Sc4PtGa12 [Im-3m] | DFT-r2SCAN | λ at the reflectance dip: 460 nm | R_min at the reflectivity dip: 54 %
A-site-ordered perovskite GdCu3Mn4O12 | r2SCAN+U | λ at the reflectance dip: 580 nm | R_min at the reflectivity dip: 21 %
Y3Ag2Ga3 [Cmcm] | DFT-r2SCAN | λ at the reflectance dip: 430 nm | R_min at the reflectivity dip: 36 %
Ca2CuP [Amm2] | DFT-r2SCAN | λ at the reflectance dip: 390 nm | R_min at the reflectivity dip: 32 %
ErPt2Sn [P63/mmc] | DFT-r2SCAN | λ at the reflectance dip: 460 nm | R_min at the reflectivity dip: 32 %
ScPd4Au3 [I4/mmm] | DFT-r2SCAN | λ at the reflectance dip: 560 nm | R_min at the reflectivity dip: 58 %
PdPt2Cu6 [R-3m] | DFT-r2SCAN | λ at the reflectance dip: 540 nm | R_min at the reflectivity dip: 60 %
Ag3Zn2Al [Cmmm] | DFT-r2SCAN | λ at the reflectance dip: 670 nm | R_min at the reflectivity dip: 61 %
SrPdGa6 [P4/mmm] | DFT-r2SCAN | λ at the reflectance dip: 610 nm | R_min at the reflectivity dip: 56 %
CuGa [C2/m] | DFT-r2SCAN | λ at the reflectance dip: 660 nm | R_min at the reflectivity dip: 66 %
Ca3Mg [P4/mmm] | DFT-r2SCAN | λ at the reflectance dip: 420 nm | R_min at the reflectivity dip: 51 %
RhO2 [Pa-3] | DFT-r2SCAN | λ at the reflectance dip: 570 nm | R_min at the reflectivity dip: 26 %
La6Ge3SeS2 [C2/m] | r2SCAN+rVV10 | λ at the reflectance dip: 530 nm | R_min at the reflectivity dip: 28 %
Mg5Ga4Al [P4/mmm] | DFT-r2SCAN | λ at the reflectance dip: 740 nm | R_min at the reflectivity dip: 70 %
BaGa2Sn2 [I4/mmm] | DFT-r2SCAN | λ at the reflectance dip: 660 nm | R_min at the reflectivity dip: 54 %
Y5ZrIr6 [Cmmm] | DFT-r2SCAN | λ at the reflectance dip: 420 nm | R_min at the reflectivity dip: 33 %
LaTiAs [P4/nmm] | DFT-r2SCAN | λ at the reflectance dip: 440 nm | R_min at the reflectivity dip: 33 %
YSc3Au4 [R-3m] | DFT-r2SCAN | λ at the reflectance dip: 510 nm | R_min at the reflectivity dip: 26 %
Sr5Pt2Au [I4/mcm] | DFT-r2SCAN | λ at the reflectance dip: 560 nm | R_min at the reflectivity dip: 51 %
CaGaSn [P3m1] | DFT-r2SCAN | λ at the reflectance dip: 490 nm | R_min at the reflectivity dip: 38 %
TlSe-type InGaSe2 | r2SCAN+rVV10 | λ at the reflectance dip: 700 nm | R_min at the reflectivity dip: 29 %
Zr3Se2 [I4/mmm] | r2SCAN+rVV10 | λ at the reflectance dip: 450 nm | R_min at the reflectivity dip: 33 %
TiTaPd2 [P4/mmm] | DFT-r2SCAN | λ at the reflectance dip: 420 nm | R_min at the reflectivity dip: 43 %
Fe2WGa [Fm-3m] | DFT-r2SCAN | λ at the reflectance dip: 480 nm | R_min at the reflectivity dip: 51 %
AcTl2O [P4/nmm] | r2SCAN+rVV10 | λ at the reflectance dip: 460 nm | R_min at the reflectivity dip: 50 %
LuPo [Fm-3m] | r2SCAN+rVV10 | λ at the reflectance dip: 490 nm | R_min at the reflectivity dip: 8 %
LaSnGe [Cmcm] | DFT-r2SCAN | λ at the reflectance dip: 470 nm | R_min at the reflectivity dip: 44 %
BaMgAuSn2 [I-4m2] | DFT-r2SCAN | λ at the reflectance dip: 660 nm | R_min at the reflectivity dip: 44 %
CuNi3O6 [Cmmm] | r2SCAN+U | λ at the reflectance dip: 490 nm | R_min at the reflectivity dip: 35 %
SrCaAgAu [Amm2] | DFT-r2SCAN | λ at the reflectance dip: 660 nm | R_min at the reflectivity dip: 55 %
Y3Cu2 [P4/mbm] | DFT-r2SCAN | λ at the reflectance dip: 480 nm | R_min at the reflectivity dip: 41 %
Ba3PtAg2 [P2/m] | DFT-r2SCAN | λ at the reflectance dip: 440 nm | R_min at the reflectivity dip: 30 %